Calculated properties

When Gd on C's site in C (space group Fd-3m) (with the pure elements as reservoirs) is calculated with HSE06 (remark: not converged with the cell's size; the guest's 4f shell is frozen; not checked against measurements), the formation energy with Fermi level in mid gap is 17.48 eV, the most stable charge with Fermi level in mid gap is -1 e, the formation energy with Fermi level at valence band top (charge +2) is 16.42 eV, the formation energy with Fermi level at valence band top (charge +1) is 16.72 eV, the formation energy with Fermi level at valence band top (charge 0) is 17.84 eV and the formation energy with Fermi level at valence band top (charge -1) is 20.12 eV.
When the Coᵢ defect in Cu₂O (space group Pn3̄m) (atoms exchanged with reservoirs of the pure elements) is calculated with rev-vdW-DF2 with HSE06 band edges (remark: a lower state may be missing; not checked against measurements), the formation energy with Fermi level in mid gap is 2.61 eV and the most stable charge with Fermi level in mid gap is 1 e.
When the W(Ti) defect in anatase (TiO₂) (atoms exchanged with reservoirs of the pure elements) is calculated with r2SCAN with HSE06 band edges (remark: not checked against measurements), the formation energy with Fermi level in mid gap is 0.90 eV and the most stable charge with Fermi level in mid gap is 2 e.
When the N(O) defect in ZrO₂ (space group Pca2₁) (Wyckoff site 4a, neighbours Zr: 3, O: 1, mean distance 2.23 Å, each chemical potential equal to the energy per atom of the pure element) is calculated with r2SCAN with HSE06 band edges (remark: not checked against measurements), the formation energy with Fermi level in mid gap is 4.74 eV and the most stable charge with Fermi level in mid gap is -1 e.
We ran r2SCAN with HSE06 band edges on the P(O) defect in ordered Hf₀.₅Zr₀.₅O₂ (space group P1̄) (ordered alloy, Wyckoff 2i, site environment 1 Hf + 2 Zr + 1 O, d_avg = 2.20 Å, all Δμ = 0 vs. the pure elements) (remark: not checked against measurements) and found that its formation energy with Fermi level in mid gap is 7.07 eV and its most stable charge with Fermi level in mid gap is 3 e.
We ran r2SCAN+rVV10 with HSE06 band edges on the Fᵢ defect in 2H-MoTe₂ (space group P6₃/mmc) (atoms exchanged with reservoirs of the pure elements) (remark: a lower state may be missing; not checked against measurements) and found that its formation energy with Fermi level in mid gap is -1.87 eV and its most stable charge with Fermi level in mid gap is -1 e.
We ran rev-vdW-DF2 with HSE06 band edges on Se on O's site in cubic Y2O3 (space group Ia-3) (with the pure elements as reservoirs) (remark: not checked against measurements) and found that its formation energy with Fermi level in mid gap is 5.13 eV and its most stable charge with Fermi level in mid gap is 0.00 e.
We ran HSE06 on As on In's site in InAl7N8 (space group Cm) (an ordered alloy, with the pure elements as reservoirs) (remark: not checked against measurements) and found that its formation energy with Fermi level in mid gap is 0.78 eV, its most stable charge with Fermi level in mid gap is 2 e, its formation energy with Fermi level at valence band top (charge +2) is -3.77 eV and its formation energy with Fermi level at valence band top (charge 0) is 2.70 eV.
When the Cr(Al) defect in zinc-blende AlAs (space group F4̄3m) (atoms exchanged with reservoirs of the pure elements) is calculated with r2SCAN with HSE06 band edges (remark: not checked against measurements), the formation energy with Fermi level in mid gap is 1.90 eV and the most stable charge with Fermi level in mid gap is 0.00 e.
We ran r2SCAN with HSE06 band edges on the Fᵢ defect in bromellite (BeO) (atoms exchanged with reservoirs of the pure elements) (remark: a lower state may be missing; not checked against measurements) and found that its formation energy with Fermi level in mid gap is 2.06 eV and its most stable charge with Fermi level in mid gap is -1 e.
When the Auᵢ defect in hexagonal BN (atoms exchanged with reservoirs of the pure elements) is calculated with rev-vdW-DF2 with HSE06 band edges (remark: a lower state may be missing; not checked against measurements), the formation energy with Fermi level in mid gap is 4.62 eV and the most stable charge with Fermi level in mid gap is 1 e.
When the Alᵢ defect in zinc-blende BAs (atoms exchanged with reservoirs of the pure elements) is calculated with r2SCAN with HSE06 band edges (remark: a lower state may be missing; not checked against measurements), the formation energy with Fermi level in mid gap is 6.61 eV and the most stable charge with Fermi level in mid gap is 2 e.
When Cu on Zn's site in zinc-blende ZnSe (space group F-43m) (with the pure elements as reservoirs) is calculated with HSE06 (remark: not checked against measurements), the formation energy with Fermi level in mid gap is 1.35 eV, the most stable charge with Fermi level in mid gap is -1 e, the formation energy with Fermi level at valence band top (charge 0) is 1.88 eV and the formation energy with Fermi level at valence band top (charge -1) is 2.56 eV.
We ran rev-vdW-DF2 with HSE06 band edges on the La(Ge) defect in cristobalite-like GeSe₂ (space group I4̄2d) (atoms exchanged with reservoirs of the pure elements) (remark: not converged with the cell's size; not checked against measurements) and found that its formation energy with Fermi level in mid gap is -2.37 eV and its most stable charge with Fermi level in mid gap is -1 e.
When the Cl(P) defect in c-BP (atoms exchanged with reservoirs of the pure elements) is calculated with HSE06 (remark: not checked against measurements), the formation energy with Fermi level in mid gap is 4.92 eV, the most stable charge with Fermi level in mid gap is 1 e, the formation energy with Fermi level at valence band top (charge +2) is 3.19 eV, the formation energy with Fermi level at valence band top (charge +1) is 3.94 eV and the formation energy with Fermi level at valence band top (charge 0) is 5.32 eV.
When the Zr(Mo) defect in 2H-MoS₂ (space group P6₃/mmc) (atoms exchanged with reservoirs of the pure elements) is calculated with r2SCAN+rVV10 with HSE06 band edges (remark: not checked against measurements), the formation energy with Fermi level in mid gap is -1.17 eV and the most stable charge with Fermi level in mid gap is -1 e.